Computed values

InGaZnO4 in P2/m, Ga on Zn's site next to Zn on Ga's site, with its cations ordered, net spin 1 μB at charge +1 and 0 μB at charge 0, in a metastable form at charge 0 | HSE06 (remark: such energies were too low in their lab check) | vertical emission energy for radiative capture of an electron by the defect in charge state +1: 1.70 eV | Franck-Condon photoionization energy for hole release from charge +1: 1.32 eV